Calculated properties

W3NbTe2S2Se4, isolated sheet by DFT-r2SCAN → E_f -0.61 eV per atom
hafnium copper germanide HfCuGe in No. 139, (001) face, 6.7 Å slab by DFT-PBEsol → surface energy per unit area 1.91 J m-2
MoWGeSi3(110) surface in No. 99, 9.1 Å slab by PET-OMat-S (machine-learned potential) → surface energy per unit area 1.82 J m-2
calcium aluminum silicide CaAl2Si2, (11-20)-oriented film, ≈8-Å-thick layer by DFT-PBEsol → electron affinity χ 3.37 eV